SrCaSi (P4/nmm, #129) by r2SCAN with independent particles and r2SCAN's gap, at long wavelengths => static birefringence Δn (IPA) 0.049, zero-frequency IPA refractive index n(0) 3.31